Simulation summary

r²SCAN run on Pt2AlGe (Pmc21) finished: magnetic moment per atom = 0.00 Bohr magnetons per atom
r²SCAN run on AlSi4C4N (Cmc21) finished: magnetic moment per atom = 0.00 Bohr magnetons per atom
r2SCAN+rVV10 run on NaSiB3O7 (P21) finished: magnetic moment per atom = 0.00 Bohr magnetons per atom
r²SCAN run on Cu4Be (P4/mmm) finished: magnetic moment per atom = 0.00 Bohr magnetons per atom
r²SCAN run on Sc8N7 (Fm-3m) finished: magnetic moment per atom = 0.00 Bohr magnetons per atom
r2SCAN+rVV10 run on BaCu2SnSe4 (Ama2) finished: magnetic moment per atom = 0.00 Bohr magnetons per atom
r²SCAN run on La47MgNi15O (Cm) (remark: the magnetic order is undecided) finished: magnetic moment per atom = 0.04 Bohr magnetons per atom
r2SCAN+rVV10 run on Hg17Te2 (Pm) finished: magnetic moment per atom = 0.00 Bohr magnetons per atom
r²SCAN run on Cd3Ga2S6 (Fdd2) finished: magnetic moment per atom = 0.00 Bohr magnetons per atom
r²SCAN run on La3TbAu2As4 (R-3m) (remark: 4f moments left out) finished: magnetic moment per atom = 0.00 Bohr magnetons per atom
r²SCAN run on CaFe2Al3 (P6/mmm) finished: magnetic moment per atom = 0.00 Bohr magnetons per atom
r2SCAN+rVV10 run on YB3O6 (C2/c) finished: magnetic moment per atom = 0.00 Bohr magnetons per atom